Calculated properties

SnCuAg₂ (P2₁/m, No. 11), +2% biaxial strain in the (001) plane
functional: revPBE
density of states within about 0.2 eV of the Fermi energy: 0.253 states/eV per atom

SiC (carborundum) (P-6m2, No. 187)
functional: WC
density of states within about 0.2 eV of the Fermi energy: 0.284 states/eV per atom
average electron speed at the Fermi level: 10.96 10⁵ m/s
total energy with respect to the Pm structure: 427.4 meV/atom

ZnNi₂Nb (P4/mmm, No. 123)
functional: PBE
density of states within about 0.2 eV of the Fermi energy: 0.598 states/eV per atom
average electron speed at the Fermi level: 4.056 10⁵ m/s

rhombohedral elemental antimony (R-3m, No. 166)
functional: LDA
remark: doubtful
density of states within about 0.2 eV of the Fermi energy: 0.068 states/eV per atom